Simulation summary

## RbBa3(N3)Te3 (P2_1/m, #11)
DFT-r2SCAN results
net magnetic moment μ: 0.00 μ_B/atom

## Sc2Ru (I4/mmm)
DFT-PBE results
formation enthalpy: -0.47 eV per atom

## Ba4Bi2Te (I-42d)
r2SCAN+rVV10 results
theoretical density: 6.20 g/cm^3
formation energy ΔEcp relative to the most competing phases: -44 meV/atom
cohesive energy: 3.85 eV per atom

## YbAuBi (F-43m, #216)
r2SCAN+rVV10 results
formation enthalpy: -0.80 eV per atom

## MoS2 with a WS2 content of 20% and tantalum doping of 10^17.5 cm⁻³, for a growth temperature of 1025 °C and an anion share of 0.7
VASP (PBEsol with hybrid band edges) results
log10 of the hole concentration in cm⁻³: 16.60
log₁₀(solubility/cm⁻³): 20.57
μ − μ_sat: -1.47 eV

## ThW2O8 (P-3m1)
DFT-r2SCAN results
electron effective mass for density of states calculations: 4.28 m0
electron effective mass in the lightest direction: 1.20 m0
largest principal value of the conduction-band effective mass tensor: 12.33 m0
energy separation to the next conduction band at the CBM: 0.00 eV
density of states effective mass of holes mdh: 15.68 m0
smallest principal effective mass of holes: 4.18 m0

## Ge2As2S (Cc)
DFT-HSE06 results
calculated energy gap: 1.51 eV

## Na2PdF4 (P2_1/c, #14)
DD-r2SCANH with spin-orbit coupling results
calculated energy gap: 6.75 eV